Computed values

HSE06 predicts that La substituting for Ba in ordered Ba0.25Sr0.75O [Cmmm, #65] has a transition level above valence band (+1/0) of 4.16 eV and a transition level below conduction band (+1/0) of 0.01 eV.

r2SCAN with HSE06 band edges gives a native O interstitial in Ti2Ba3O7 [Fmm2, #42] an emission width at 300 K (hole capture at charge -2) of 0.53 eV.

r2SCAN+rVV10 with HSE06 band edges predicts that antisite K on the Nd sublattice in NdKS2 [R-3m, #166] (remark: further charges may be stable) has a unpaired electrons outside 4f shells (charge -1) of 1 and a unpaired electrons outside 4f shells (charge -2) of 0.00.

r2SCAN with HSE06 band edges predicts that antisite Cu on the Be sublattice in SnBeCu2S4 [I-42m, #121] (growth conditions giving the lowest defect formation energy) has a formation energy with Fermi level at valence band top (charge +1) of 0.36 eV, a formation energy with Fermi level at valence band top (charge 0) of 0.00 eV and a formation energy with Fermi level at valence band top (charge -1) of 0.76 eV.

HSE06 gives As on Si's site next to P on Ge's site in zinc-blende SiGe [F-43m] (an ordered alloy) (remark: As_Si–P_Ge(+2) can rearrange into a lower defect; As_Si–P_Ge can rearrange into a lower defect; shallow levels aren't counted) a highest stable charge of 2 e.

HSE06 gives K_i migration in polar orthorhombic HfO2 (+1 charge state) (remark: this method missed its lab check) a migration barrier (along [1 0 0]) of 1.61 eV.

r2SCAN+U predicts that a randomly mixed alloy of Ga0.5Fe1.5O3 [R-3c, #167] has a mean sizes of spin moments in atomic spheres (Fe) of 3.90 μB and a mean sizes of spin moments in atomic spheres (O) of 0.06 μB.

r²SCAN predicts that AlPd3La2Si4(001) surface [P-4m2, #115] (half a plane of La termination above Pd and, on the other side, half a plane of La termination above Si) has a mean surface energy of 1.58 J/m² and a mean tensile surface stress averaged over directions of 1.0 N/m.

r²SCAN predicts that GeS2O6(001) surface [P21/c, #14] (half a plane of O termination above S, O, O, Ge, O, O, S and 2 O) has a filled surface states above valence top of 1.06 eV and a tensile surface stress averaged over directions of 0.7 N/m.

r2SCAN+rVV10 with HSE06 band edges gives a Te monovacancy in CuYTe2 [P3m1, #156] (Wyckoff site 1b, x = 1/3, y = 2/3, z = 0.75) (remark: further charges may be stable) an emission width at 300 K (electron capture at charge +2) of 0.28 eV.

r²SCAN gives AlAs(110) surface (AlAs termination above AlAs) an empty surface states below conduction bottom of 0.49 eV and a tensile surface stress averaged over directions of 0.6 N/m.

r2SCAN with HSE06 band edges predicts that N substituting for O in Ga6Ca5O14 [Cmc21, #36] (8b site (0.13, 0.12, 0.38)) (remark: further charges may be stable) has a zero phonon line (hole capture at charge -1) of 2.57 eV, a relaxation energy (hole capture at charge -1) of 1.10 eV, a mean phonon energy (hole capture at charge -1) of 50 meV, a lower bound on the Huang Rhys factor (hole capture at charge -1) of 22.1, a classical barrier to nonradiative capture (hole capture at charge -1) of 0.49 eV and an emission peak if radiative (hole capture at charge -1) of 1.47 eV.

r2SCAN with HSE06 band edges predicts that antisite Hg on the Mg sublattice in ordered Mg0.5Hg0.5O [R-3m, #166] has a zero phonon line (electron capture at charge +1) of 2.18 eV, a relaxation energy (electron capture at charge +1) of 0.38 eV, a mean phonon energy (electron capture at charge +1) of 56 meV, a lower bound on the Huang Rhys factor (electron capture at charge +1) of 6.7, a classical barrier to nonradiative capture (electron capture at charge +1) of 2.16 eV and an emission peak if radiative (electron capture at charge +1) of 1.80 eV.

r²SCAN predicts that a randomly mixed alloy of Cu2Cd0.25Zn0.75GeS4 [Pmn21, #31] has a volume of 19 Å³ per atom.

HSE06 gives S vacancy in Rb2SrThS4 [P2/m] (site 2m at 0.26 0 0.7) (remark: further charges may be stable) a transition level above valence band (+2/+1) of 2.05 eV, a transition level below conduction band (+2/+1) of 1.15 eV, a transition level above valence band (+1/0) of 3.15 eV and a transition level below conduction band (+1/0) of 0.06 eV.

r2SCAN+U gives NiMgAgF6(010) surface [C2/c, #15] (Mg termination above 2 F and NiF2) a moment within spheres of topmost atoms (Ni) of 1.72 μB and a moment within spheres of topmost atoms (Ag) of 0.54 μB.